Simulation summary

RuGeSi in No. 189 | PBEsol | electronic density of states near the Fermi level (within about 0.2 eV) 0.683 states/eV per atom
SnMn2Se4 in No. 10 | r2SCAN | average volume per atom 23.1 Å^3/atom